Computed values

gaseous BH3(thf), name: trihydrido(tetrahydrofuran)boron
functional: binary-encounter-Bethe (BEB) theory on G0W0 levels//ωB97X-D3(BJ)
remark: not checked against measurements
total electron-impact ionization cross section at 100 eV: 15.0 Å²
total electron-impact ionization cross section at 200 eV: 12.0 Å²
total electron-impact ionization cross section at 500 eV: 7.03 Å²
total electron-impact ionization cross section at 1000 eV: 4.27 Å²